Within r2SCAN+rVV10 with HSE06 band edges, the P2₁/m HfS₃(001)/Fd3̄m Ca₂Nb₂O₇(110) heterojunction is found to have a hole barrier from HfS₃ into Ca₂Nb₂O₇ of -0.784 eV and an electron barrier from Ca₂Nb₂O₇ into HfS₃ of -1.77 eV. Within r2SCAN+rVV10 with HSE06 band edges, the Pm3̄m HoMg(110)/P3₂21 SiO₂(101̄0) interface (remark: this method failed a lab check: a barrier's change between two metals on one substrate; 4f levels left out) is found to have an n-type Schottky barrier height of 2.47 eV and a p-type Schottky barrier height of 5.39 eV. P4/mmm BaNb₄O₆(100)/F4̄3m ZnS(110) was studied in r2SCAN+rVV10 (remark: this method failed a lab check: work of separation), where its work of separation W_sep equals 1.19 J/m^2. Within r2SCAN+rVV10, Fm3̄m KH(110)/F4̄3m GaAs(110), fit 2 is found to have a work of separation W_sep of 1.19 J/m^2, a shortest interatomic distance across the interface of 1.68 Å and a dipole-induced potential shift at the interface of -3.49 eV. Im-3m W(110) on I4/mmm Ba2ZnN2(110) was studied in r2SCAN+rVV10, where its shortest interatomic distance across the interface equals 1.88 Å and its dipole-induced potential shift at the interface equals 2.93 eV. Im3̄m Li(110)/Fm3̄m LaSb(100), fit 2 was studied in r2SCAN+rVV10, where its work of separation W_sep equals 1.08 J/m^2, its shortest interatomic distance across the interface equals 2.67 Å and its contact potential difference V_CPD equals -0.632 eV. Within r2SCAN+rVV10, Pnma PbBr2(100) on P42/mnm SnO2(100) is found to have a work of separation W_sep of 0.471 J/m^2, a shortest interatomic distance across the interface of 2.46 Å and a dipole-induced potential shift at the interface of -0.372 eV. Within r2SCAN, LuZr on amorphous Al2O3 (remark: a learned potential made the glass) is found to have a metal work function after separation from the dielectric of 2.98 eV and an unrelaxed W_sep of 4.20 J/m^2. Within r2SCAN, tetragonal Mg₂Ir₅SiB₂ (P4/mbm, No. 127) is found to have a net spin moment of 0.0 μ_B/atom. Within r2SCAN+rVV10, P6₃/mmc V₂AlC(0001)/Pbca PdSe₂(001) (remark: this method failed a lab check: work of separation) is found to have a work of separation W_sep of 3.34 J/m^2. the Pm3̄m RuAl(110)/Pnma CaTiO₃(100) interface was studied in r2SCAN+rVV10 with HSE06 band edges (remark: this method failed a lab check: a barrier's change between two metals on one substrate), where its n-type Schottky barrier height equals 0.328 eV and its p-type Schottky barrier height equals 3.60 eV. R3̄m RbLuS₂(101̄4)/P6₃/mmc WSe₂(0001) was studied in r2SCAN+rVV10, where its work of separation W_sep equals 0.329 J/m^2, its shortest interatomic distance across the interface equals 3.51 Å and its dipole-induced potential shift at the interface equals -0.288 eV.